Computed values

| formula | symmetry | case | observed | method | remark | result |
|---|---|---|---|---|---|---|
| indium arsenide | - | film with its surfaces parallel to the (10$\bar{1}$0) planes, about 8 Å thick, with P for the outermost As | - | HSE06@PBE | - | VBM depth below vacuum 5.64 eV |
| rock-salt thallium bromide | - | (001) face, 6.8 Å film | bulk TlBr (Pm-3m): band gap = 2.8 eV | PBE+rVV10L | - | calculated electronic band gap 2.98 eV |
| AlZnScO$_{4}$ | R3m | (11$\bar{2}$0) face, 4.9 Å film | - | GGA-PBE | doubtful: it includes the strain energy of another functional's geometry | surface energy per unit area 0.59 J/m^2 |
| GeSiO$_{4}$ | Cmmm | (100) face, 12.3 Å film | - | rSCAN | - | E$_{vac}$ − E$_{CBM}$ 5.34 eV |
| TaSiC2 | P3m1 | P substituting for C (next to 3 Si and 1 Ta), 25% P | - | SCAN | doubtful: the average over energy may be far from the value at the Fermi level itself, and can even change the other way | density of electronic states g(E) within roughly 0.4 eV on either side of the Fermi level 0.283 states/eV per atom |
| Sc2In2AlN5 | Imm2 | - | - | AM05 | doubtful: it includes the strain energy of another functional's geometry | formation energy -1.00 eV atom⁻¹ |
| Bi$_{5}$SbTe$_{9}$ | Cm | neutral tellurium vacancy (V$_{Te}$) (site 2 of 6), 30-atom cell | - | PBE+D3(BJ) | - | average outward breathing displacement of the defect's nearest neighbours -0.149 angstrom; largest host-atom relaxation distance 0.448 angstrom |
| BiNaSSe | R3m | (11$\bar{2}$0) face, 6.1 Å film | - | GGA-PBEsol | - | VBM depth below vacuum 4.67 eV |